DFT results

La2SnTe (R-3m) by r²SCAN+rVV10 -> solar absorptance αs (opaque) 61 %, T_vis of a 10 nm film 39 %, spectral extent of optical hyperbolicity 0.00 eV, mean ε2 over 800–2500 nm (interband only, no Drude term) 15
VP2 (vanadium diphosphide) (C2/m) by r²SCAN -> solar absorptance αs (opaque) 52 %, T_vis of a 10 nm film 22 %, spectral extent of optical hyperbolicity 0.00 eV, mean ε2 over 800–2500 nm (interband only, no Drude term) 17
BaCaCu2P2 (P-3m1) by r²SCAN -> solar absorptance αs (opaque) 64 %, T_vis of a 10 nm film 34 %, spectral extent of optical hyperbolicity 0.19 eV, mean ε2 over 800–2500 nm (interband only, no Drude term) 1.5
BaHfSe3 (P63/mmc) by r²SCAN+rVV10 -> solar absorptance αs (opaque) 72 %, T_vis of a 10 nm film 65 %, spectral extent of optical hyperbolicity 0.00 eV, mean ε2 over 800–2500 nm (interband only, no Drude term) 5.2
Tb3AlC (Pm-3m) by r²SCAN -> solar absorptance αs (opaque) 53 %, T_vis of a 10 nm film 24 %, mean ε2 over 800–2500 nm (interband only, no Drude term) 19
VP3 (Imm2) by r²SCAN -> solar absorptance αs (opaque) 50 %, T_vis of a 10 nm film 19 %, spectral extent of optical hyperbolicity 0.00 eV, mean ε2 over 800–2500 nm (interband only, no Drude term) 15
Pb6Se5 (C2/m) by r²SCAN+rVV10 -> solar absorptance αs (opaque) 52 %, T_vis of a 10 nm film 22 %, spectral extent of optical hyperbolicity 0.00 eV, mean ε2 over 800–2500 nm (interband only, no Drude term) 23
AuGeTe (P1) by r²SCAN+rVV10 -> solar absorptance αs (opaque) 52 %, T_vis of a 10 nm film 22 %, spectral extent of optical hyperbolicity 0.00 eV, mean ε2 over 800–2500 nm (interband only, no Drude term) 14